Calculated properties

1. LaMg2Ni9 (No. 166): r2SCAN meta-GGA ρ_calc 7.39 g/cm3, energy above the convex hull of competing phases 8 meV atom⁻¹, cohesive energy 4.30 eV/atom, N(E_F) 0.67 per eV per atom [experimental value: density = 7.11 g/cm³]
2. AgCuSe4 (No. 19): rev-vdW-DF2 ρ_calc 5.96 g/cm3, energy above the convex hull of competing phases 93 meV atom⁻¹
3. Co3Se4 (C2/m): r2SCAN meta-GGA ρ_calc 6.92 g/cm3, energy above the convex hull of competing phases 36 meV atom⁻¹, cohesive energy 3.77 eV/atom, N(E_F) 0.10 per eV per atom [experimental value: Co3Se4 (bornhardtite, Fd-3m): density = 6.166 g/cm³ (calculated from X-ray cell)]
4. LaAuCd (P-62m): r2SCAN meta-GGA ρ_calc 9.84 g/cm3, energy above the convex hull of competing phases -29 meV atom⁻¹, cohesive energy 3.54 eV/atom, N(E_F) 0.81 per eV per atom
5. ScZr2Sb (No. 82): r2SCAN+rVV10 ρ_calc 6.28 g/cm3, energy above the convex hull of competing phases 22 meV atom⁻¹, cohesive energy 5.36 eV/atom, N(E_F) 0.78 per eV per atom
6. Ho2Ni2Pb (No. 65): r2SCAN meta-GGA ρ_calc 10.70 g/cm3, energy above the convex hull of competing phases 1 meV atom⁻¹, N(E_F) 0.59 per eV per atom
7. ordered MgSiAs0.5P1.5 (No. 5): r2SCAN meta-GGA ρ_calc 2.64 g/cm3, energy above the convex hull of competing phases 3 meV atom⁻¹, cohesive energy 3.72 eV/atom
8. LiU3O8 (Amm2): r2SCAN meta-GGA ρ_calc 8.22 g/cm3, energy above the convex hull of competing phases 0 meV atom⁻¹, cohesive energy 6.78 eV/atom
9. Ba24Mn7GaO40 (No. 119): r2SCAN+U ρ_calc 5.85 g/cm3, energy above the convex hull of competing phases 34 meV atom⁻¹
10. PbTi2O5 (Pmmn): r2SCAN meta-GGA ρ_calc 5.78 g/cm3, energy above the convex hull of competing phases 39 meV atom⁻¹, cohesive energy 6.10 eV/atom
11. BiCuO2 (No. 11): vdW-DF3-opt2 ρ_calc 7.76 g/cm3, energy above the convex hull of competing phases 16 meV atom⁻¹
12. PaMnSi2 (No. 63): r2SCAN+rVV10 ρ_calc 8.45 g/cm3, energy above the convex hull of competing phases 10 meV atom⁻¹, cohesive energy 5.53 eV/atom, N(E_F) 0.96 per eV per atom
13. V3SiC (Cmcm): r2SCAN+rVV10 ρ_calc 5.63 g/cm3, energy above the convex hull of competing phases 26 meV atom⁻¹, cohesive energy 6.11 eV/atom, N(E_F) 0.57 per eV per atom
14. orthorhombic barium disilicide: r2SCAN meta-GGA ρ_calc 3.63 g/cm3, energy above the convex hull of competing phases -30 meV atom⁻¹, cohesive energy 4.25 eV/atom [experimental value: density = 3.68 g/cm³ (orthorhombic BaSi2 type)]
15. InSbO2 (No. 194): r2SCAN meta-GGA ρ_calc 6.97 g/cm3, energy above the convex hull of competing phases 124 meV atom⁻¹, cohesive energy 3.98 eV/atom, N(E_F) 0.14 per eV per atom
16. Pb15Zr16WO48 (No. 1): r2SCAN meta-GGA ρ_calc 7.88 g/cm3, cohesive energy 6.13 eV/atom, N(E_F) 0.00 per eV per atom
17. L21 MgNi2Sb: r2SCAN meta-GGA ρ_calc 7.67 g/cm3, energy above the convex hull of competing phases 127 meV atom⁻¹, cohesive energy 3.59 eV/atom, N(E_F) 0.39 per eV per atom
18. Hg7Cd4MoTe8S4 (P1): r2SCAN+rVV10 ρ_calc 6.92 g/cm3, energy above the convex hull of competing phases 193 meV atom⁻¹, cohesive energy 2.26 eV/atom, N(E_F) 0.06 per eV per atom
19. K3Ni2O4 (No. 63): r2SCAN+U+rVV10 ρ_calc 3.53 g/cm3, energy above the convex hull of competing phases -3 meV atom⁻¹
20. SrNi2Ge (No. 194): r2SCAN meta-GGA ρ_calc 6.06 g/cm3, energy above the convex hull of competing phases 1 meV atom⁻¹, cohesive energy 4.16 eV/atom, N(E_F) 0.55 per eV per atom
21. lisiguangite (BiCuPtS3): r2SCAN+rVV10 ρ_calc 7.87 g/cm3, energy above the convex hull of competing phases -50 meV atom⁻¹, cohesive energy 4.12 eV/atom
22. Ti8Nb2CrSb5 (No. 97): r2SCAN meta-GGA ρ_calc 6.96 g/cm3, energy above the convex hull of competing phases 49 meV atom⁻¹, cohesive energy 4.61 eV/atom, N(E_F) 0.81 per eV per atom
23. U2PdC2 (I4/mmm): r2SCAN+rVV10 ρ_calc 12.83 g/cm3, energy above the convex hull of competing phases 51 meV atom⁻¹, cohesive energy 6.68 eV/atom, N(E_F) 0.71 per eV per atom
24. NaSbBr4 (No. 15): r2SCAN+rVV10 ρ_calc 4.04 g/cm3, energy above the convex hull of competing phases 19 meV atom⁻¹, cohesive energy 2.65 eV/atom
25. Ba3Nb2O8 (No. 15), spin polarisation off: r2SCAN meta-GGA ρ_calc 5.31 g/cm3, cohesive energy 6.37 eV/atom
26. CaNi6Si4 (No. 187): r2SCAN meta-GGA ρ_calc 6.11 g/cm3, energy above the convex hull of competing phases 3 meV atom⁻¹, cohesive energy 5.01 eV/atom, N(E_F) 0.45 per eV per atom
27. Ti12Ni4CdAl8C4 (F-43m), no spin: r2SCAN meta-GGA ρ_calc 5.07 g/cm3, cohesive energy 5.21 eV/atom, N(E_F) 0.68 per eV per atom
28. CuV3O8 (No. 12): r2SCAN+rVV10 ρ_calc 4.05 g/cm3, energy above the convex hull of competing phases 50 meV atom⁻¹, cohesive energy 5.70 eV/atom
29. Pb8CrZr7O24 (No. 221): r2SCANh ρ_calc 8.14 g/cm3
30. Cs3HTe2 (P21/c): r2SCAN+rVV10 ρ_calc 4.22 g/cm3, energy above the convex hull of competing phases 64 meV atom⁻¹, cohesive energy 2.55 eV/atom
31. Cd16Be7SnO24 (Pm), no spin: r2SCANh ρ_calc 6.53 g/cm3
32. YPd5Sn (No. 62): r2SCAN+rVV10 ρ_calc 9.98 g/cm3, energy above the convex hull of competing phases 115 meV atom⁻¹, cohesive energy 4.92 eV/atom, N(E_F) 0.47 per eV per atom